Calculated properties

## Cl at the Σ13 (431) symmetric tilt boundary with a [-111] tilt axis in bcc molybdenum, interstitial solute, N/A = 0.99 nm⁻²
PBEsol + Landauer transport results
remark: the same calculation in r2SCAN missed its lab check on pure metals' clean boundaries; may not be converged
solute-induced increase in specific grain boundary resistance: 0.074 fΩ m²
areal resistance: 0.845 fΩ m²
electron reflection coefficient R (mean): 50.9 %
Landauer conductance per unit area: 0.6028 ×10¹⁵ S/m²